Crystal  Space group  System  Theory  Remark  Quadrupolar coupling constant CQ of ¹¹⁵In [MHz]  EFG asymmetry (Vxx − Vyy)/Vzz  Integrated spin magnetization in the atom's Voronoi volume [electrons]  PAW-sphere s spin population of the atom [electrons]  p contribution to the site's PAW-sphere spin magnetisation [electrons]  Atomic d spin population ρd (PAW sphere) [electrons]
bixbyite In2O3  Ia-3  Zn substituting for In paired with Sn substituting for In, charge +1, spin 1/2, on the In site with 6 O at a mean 2.19 Å and the In site with 6 O at a mean 2.19 Å, about C1 symmetry, nucleus: In with 6 O at 2.12 to 2.26 Å, 2.26 Å from the atom with the most spin  HSE06  a lower, rearranged state exists  170  0.53  -0.006  -0.003  -0.005  -0.001